Crystal; Symmetry; Case; Theory; Remark; Result
CoCu2; I4/mmm, no. 139; (001) surface plane, t_film = 22.0 Å; r²SCAN; -; "density of states within about 0.2 eV of the Fermi level 0.654 states/eV per atom; spin polarisation near the Fermi level -57.58 %; largest spin moment on one atom 1.859 μB"
calcium; -; (0001) slab, around 13 angstroms thick, outermost calcium swapped out for strontium; HISS+SOC; -; density of states within about 0.2 eV of the Fermi level 0.865 states/eV per atom
MgLa2Ga2; -; (100) slab, around 8 Å in thickness, indices relative to the ordered structure's axes, outermost Ga exchanged for Sn; GGA-PBEsol; -; density of states within about 0.2 eV of the Fermi level 0.920 states/eV per atom
SrMg2Ag4; -; (100) film, about 11 Å thick (on the ordered crystal's own axes), with Pd for the outermost Ag; GGA-PBEsol; doubtful; density of states within about 0.2 eV of the Fermi level 0.367 states/eV per atom
SrRh2Zn; -; (11-20) slab, ca. 11 Å thick, in the ordered crystal's own setting; DFT-LDA; -; density of states within about 0.2 eV of the Fermi level 0.988 states/eV per atom
Co5Ga6; Immm, no. 71; (001) surface plane, t_film = 18.0 Å; r²SCAN; -; density of states within about 0.2 eV of the Fermi level 0.506 states/eV per atom
IrNiSi; F-43m, no. 216; (110) surface plane, t_film = 15.4 Å; v2-sregTM; -; density of states within about 0.2 eV of the Fermi level 0.530 states/eV per atom
Nb10Mo; C2/m, no. 12; (001) surface plane, t_film = 12.3 Å; r2SCAN+SOC; -; density of states within about 0.2 eV of the Fermi level 1.164 states/eV per atom
ZrCoGe; P4/nmm; -; DFT-LDA; -; density of states within about 0.2 eV of the Fermi level 0.907 states/eV per atom
BaGa4; I4/mmm, no. 139; (100) surface plane, t_film = 13.6 Å; MGGAC; doubtful; density of states within about 0.2 eV of the Fermi level 0.389 states/eV per atom
TaWAu; -; (100) film, about 8 Å thick, with Cu for the outermost Au; GGA-PBEsol; -; density of states within about 0.2 eV of the Fermi level 0.753 states/eV per atom
CrAl; P4/nmm, no. 129; (100) surface plane, t_film = 11.9 Å; GGA-PBEsol; -; density of states within about 0.2 eV of the Fermi level 0.689 states/eV per atom
LaRu2GeP; I4mm; (100) surface, 6.2 Å film; DFT-LDA; -; density of states within about 0.2 eV of the Fermi level 0.842 states/eV per atom
Ba2PtNi; R3m, no. 160; (11-20) surface plane, t_film = 6.5 Å; DFT-LDA; -; density of states within about 0.2 eV of the Fermi level 0.903 states/eV per atom
Nb2V3Mo2; R-3m; (0001) surface, 6.2 Å film; SOGGA; -; "density of states within about 0.2 eV of the Fermi level 1.094 states/eV per atom; spin polarisation near the Fermi level -10.01 %; largest spin moment on one atom 1.920 μB"
CoAuSn6; R-3; -; optPBE-vdW; -; density of states within about 0.2 eV of the Fermi level 0.537 states/eV per atom
YbAgBi; P63mc, no. 186; (11-20) surface plane, t_film = 9.6 Å; GGA-PBEsol; doubtful: the average over energy may be far from the value at the Fermi level itself, and can even change the other way; density of states within about 0.2 eV of the Fermi level 1.865 states/eV per atom
Ti3InAl2; P4/mmm; (110) surface, 8.1 Å film; rev-vdW-DF2; -; density of states within about 0.2 eV of the Fermi level 1.151 states/eV per atom
ZrWSi; -; (001) slab, ca. 8 Å thick, in the ordered crystal's own setting; HSE; -; density of states within about 0.2 eV of the Fermi level 0.398 states/eV per atom
GaB2As2Sb; Imm2; -; DFT-LDA; -; density of states within about 0.2 eV of the Fermi level 0.097 states/eV per atom
Pt8Al; I4/mmm, no. 139; (100) surface plane, t_film = 16.5 Å; GGA-PBEsol; -; density of states within about 0.2 eV of the Fermi level 1.058 states/eV per atom
Ti3Ir; Fm-3m, no. 225; -; GGA-PBEsol; -; "density of states within about 0.2 eV of the Fermi level 1.481 states/eV per atom; mean Fermi velocity 3.209 10⁵ m/s; shear modulus (Hill average) 67.08 GPa; Young's modulus (Hill average) 179.4 GPa; elastic constant C11 265.9 GPa; elastic constant C12 142.4 GPa"
Sc5Co; C2/m, no. 12; (100) surface plane, t_film = 15.2 Å; GGA-PBEsol; -; density of states within about 0.2 eV of the Fermi level 1.420 states/eV per atom
CaBe2Ge2-type CeNi2As2; -; (100) surface plane, t_film = 6.3 Å; optPBE-vdW; -; density of states within about 0.2 eV of the Fermi level 2.002 states/eV per atom